Computed values

* H interstitial near the interface of fully strained In₀.₅Ga₀.₅As on InP(001), in In₀.₅Ga₀.₅As, 3.1 Å from interface 1, +1 charge state attached to 1 As, -1 charge state attached to 1 Ga: HSE06 (remark: one site in one model; this method missed its lab check) isotropic hyperfine coupling constant A_iso of the 75As nucleus with the most spin density, charge state 0 395.2 MHz
* Si dangling bond (backed by three C) with As in place of the Si near the interface of nitrided SiO2 on the polar faces of 4H-SiC, interface 1, nitrided SiO₂ against the Si face ((0001)) of 4H-SiC, 0.7 Å into the 4H-SiC: HSE06 (remark: one site in one model; this method missed its lab check) isotropic hyperfine coupling constant A_iso of the 75As nucleus with the most spin density, charge state +1 897.3 MHz